Computed values

Cd4S2SeTe (P4mm) was studied in r2SCAN meta-GGA, where its density of electronic states g(E) within roughly 0.2 eV on either side of the Fermi level equals 0.088 states/eV per atom.
NbCo2Cu (Fm-3m) (in the unit cell of NbCo2Al) was studied in HSE06 hybrid DFT, where its density of electronic states g(E) within roughly 0.2 eV on either side of the Fermi level equals 0.378 states/eV per atom, its spin polarization ratio near the Fermi energy equals -6.19 % and its maximum local spin moment equals 1.983 μB.
HfZrS2Se2 (C2/m) (in the unit cell of HfVS2Se2) was studied in rVV10, where its density of electronic states g(E) within roughly 0.2 eV on either side of the Fermi level equals 0.079 states/eV per atom.
Within DFT-LDA, B3GaAs4 (P3m1) is found to have a density of electronic states g(E) within roughly 0.2 eV on either side of the Fermi level of 0.109 states/eV per atom.
TiIrAgGa (F-43m) was studied in DFT-LDA, where its density of electronic states g(E) within roughly 0.2 eV on either side of the Fermi level equals 0.830 states/eV per atom and its mean Fermi speed equals 2.883 10⁵ m/s.
Nb5Mo3 (P4/mmm) (at 3 GPa) was studied in r²SCAN+SOC, where its density of electronic states g(E) within roughly 0.2 eV on either side of the Fermi level equals 0.737 states/eV per atom.
Within r2SCAN meta-GGA, Ni2ZrGe2 (I4/mmm) is found to have a density of electronic states g(E) within roughly 0.2 eV on either side of the Fermi level of 0.589 states/eV per atom, an isotropically averaged Drude plasma energy of 4.964 eV, a ħω_p,ab of 4.358 eV, an intraband plasma energy for polarisation parallel to the c axis of 5.996 eV, a mean ρ0 × λ over crystal directions of 10.61 10⁻¹⁶ Ω m² and a product of resistivity and electron mean free path in the ab plane of 12.73 10⁻¹⁶ Ω m².
Nb3CrC4 (Pm-3m) was studied in r²SCAN+SOC, where its density of electronic states g(E) within roughly 0.2 eV on either side of the Fermi level equals 0.305 states/eV per atom, its maximum local spin moment equals 2.521 μB and its largest single-atom μ_orb (magnitude) equals 0.013 μB.
Within HSE06 hybrid DFT, BaAgGa3 (I-4m2) (on the lattice of BaMgGa3) is found to have a density of electronic states g(E) within roughly 0.2 eV on either side of the Fermi level of 0.359 states/eV per atom.
Mg7Ga (P-6m2) was studied in HSE06 hybrid DFT, where its density of electronic states g(E) within roughly 0.2 eV on either side of the Fermi level equals 0.321 states/eV per atom.
YNiSiN (P4/nmm) was studied in DFT-LDA, where its density of electronic states g(E) within roughly 0.2 eV on either side of the Fermi level equals 0.350 states/eV per atom.
rock-salt ZrC was studied in MS2, where its density of electronic states g(E) within roughly 0.2 eV on either side of the Fermi level equals 0.141 states/eV per atom.